| formula | system | method | center-to-ligand d_min(Pd–F) [Å] | longest Pd–F distance from the central atom to a ligand [Å] | minimum bond angle θ(F–Pd–F) [°] | largest F–Pd–F bond angle [°] |
|---|---|---|---|---|---|---|
| gaseous PdF3⁻ | singlet, anion of: palladium trifluoride | ωB97X-D3(BJ) | 1.925 | 1.942 | 96 | 169 |